According to r2SCAN+rVV10, BiSbNb2O8 (Cm) (1 + 1 superlattice) has a volume per atom of 14 Å3/atom.
According to r²SCAN, Hf4ZrTiN2 (Cmmm) (1 + 1 superlattice) has a density of states N(E) averaged over approximately E$_{F}$ ± 0.4 eV of 0.556 states/eV per atom.
According to PET-OMat-S (machine-learned potential), Zr$_{6}$Si$_{2}$BC (Amm2, orthorhombic) (m/n superlattice, m = 2, n = 2) has a volume per atom of 18 Å3/atom.
At the SevenNet-0+D3(BJ) (machine-learned potential) level, WMoAsPBr2 (P3m1) (1/1 superlattice) (remark: doubtful: it relaxed to a cell whose proportions differ from the given one's by over 8%) shows a G$_{H}$ of 13.43 GPa, a Hill Young's modulus E$_{H}$ of 37.04 GPa, an elastic stiffness coefficient c$_{11}$ of 124.3 GPa, an elastic stiffness coefficient c$_{12}$ of 80.92 GPa, an elastic stiffness coefficient c$_{13}$ of 15.28 GPa and an elastic stiffness coefficient c$_{33}$ of 56.36 GPa.
According to r2SCAN+D3(BJ), NbTaS$_{4}$ (P3m1, trigonal) (m/n superlattice, m = 2, n = 2) has a volume per atom of 19 Å3/atom.
According to PBEsol, In$_{2}$BrCl (Pmmn, orthorhombic) (m/n superlattice, m = 2, n = 2) (remark: doubtful) has an effective mass of electrons of 0.24 m0.
According to PBEsol, BaAt2 (P-3m1) has a computed VBM–CBM gap of 2.9 eV.
According to r²SCAN, GaAl$_{2}$WTiHf (Cm, monoclinic) (m/n superlattice, m = 1, n = 1) has a ΔH$_{f}$ of -0.3 eV per atom.
At the LDA level, SnNi$_{2}$Co$_{2}$U (Imm2, orthorhombic) (m/n superlattice, m = 1, n = 1) shows a volume per atom of 13 Å3/atom.
According to SevenNet-0 (machine-learned potential), ZrNbCN (Pmma) has a B$_{0}$ of 260 GPa.
At the PET-OMat-S (machine-learned potential) level, LaAg2AlPb (I4mm) (3 + 3 superlattice) shows a ΔH$_{f}$ of -0.3 eV per atom.
According to r²SCAN, Pd$_{2}$Cu$_{2}$Ni$_{3}$Mo (Pmm2, orthorhombic) (m/n superlattice, m = 1, n = 1) has a crystal density of 10.16 g/cm^3, an average nearest-neighbour interatomic distance of 2.533 angstrom, a cell parameter a of 3.695 angstrom, a unit-cell edge length b of 3.727 angstrom, a cell parameter along the c axis of 7.262 angstrom and a Cu–neighbour distance averaged over the 12 closest atoms of 2.583 angstrom.
At the PBEsol level, BiFe$_{2}$Sr$_{2}$AsN (Cm, monoclinic) (m/n superlattice, m = 1, n = 1) (remark: not the ground state; doubtful) shows a density of states N(E) averaged over approximately E$_{F}$ ± 0.4 eV of 0.700 states/eV per atom.
According to PET-OMat-S (machine-learned potential), BiSr$_{2}$Br (R-3m, rhombohedral) has a ΔH$_{f}$ of -1.4 eV per atom.
According to PET-OMAD-S (machine-learned potential), SnPtSrSiGe (P4mm, tetragonal) (m/n superlattice, m = 1, n = 1) has a G$_{H}$ of 33.40 GPa, a Hill Young's modulus E$_{H}$ of 88.15 GPa, a Hill-averaged Poisson ratio of 0.320, an isotropic aggregate V$_{P}$ of 3.999 km/s, a polycrystalline shear wave velocity of 2.060 km/s and an elastic-constant Debye temperature T$_{D}$ of 248.2 K.
According to PET-OMAD-S (machine-learned potential), Zr2Pd4ZnGa (P-6m2) (2/2 superlattice) has a ΔH$_{f}$ of -0.7 eV per atom.